r2SCAN+rVV10 gives a (11-20)-oriented surface of rhombohedral perovskite CsGeBr3 (Br-terminated, with CsGeBr beneath) a computed electronic band gap of the surface of 1.20 eV.
DFT-r2SCAN gives a (010)-oriented surface of orthorhombic Cu2O (Cmcm, no. 63) (Cu-terminated, with O beneath) a computed electronic band gap of the surface of 0.72 eV.
DFT-r2SCAN gives the (100) surface of orthorhombic MgSiN2 (Pna21) (ending in N over MgSi, N and N) a computed electronic band gap of the surface of 2.71 eV.
DFT-r2SCAN predicts that a (100)-oriented surface of tetragonal PtSm2BaO5 (P4/mbm, no. 127) (Sm-terminated, with 2 O beneath) (remark: 4f levels left out) has a computed electronic band gap of the surface of 2.20 eV.
DFT-r2SCAN predicts that the (110) surface of SrLa2O4 (Fd-3m) (ending in half a plane of La over O) has a computed electronic band gap of the surface of 2.36 eV.
DFT-r2SCAN predicts that a (102)-oriented surface of orthorhombic MgCa3O4 (Pmmm, no. 47) (MgCa3O4-terminated, with MgCa3O4 beneath) has a computed electronic band gap of the surface of 3.51 eV.
DFT-r2SCAN predicts that a (010)-oriented surface of kyanite (Al2SiO5) (Al2O4-terminated, with AlSi2O4 beneath) has a computed electronic band gap of the surface of 5.82 eV.
DFT-r2SCAN gives a (10-2)-oriented surface of monoclinic W2Sr3O9 (C2/c, no. 15) (O-terminated, with O beneath) a computed electronic band gap of the surface of 3.15 eV.
r2SCAN+rVV10 predicts that a (110)-oriented surface of SiS2-type BeBr2 (Br-terminated, with Br and 2 Be beneath) has a computed electronic band gap of the surface of 5.84 eV.
r2SCAN+rVV10 gives a (001)-oriented surface of monoclinic Ca6As3P (P21/c, no. 14) (terminated by a half layer of Ca2As2, with 2 Ca, AsP, 2 Ca and Ca2As2 beneath) a computed electronic band gap of the surface of 0.82 eV.
r2SCAN+rVV10 predicts that a (001)-oriented surface of monoclinic SnS2O6F2 (P21/c, no. 14) (O-terminated, with F beneath) has a computed electronic band gap of the surface of 4.28 eV.
DFT-r2SCAN predicts that a (111)-oriented surface of monoclinic Mg3PtO8B2 (C2/m, no. 12) (O-terminated, with a half layer of Mg2B2, 2 O, O and MgPt beneath) has a computed electronic band gap of the surface of 1.12 eV.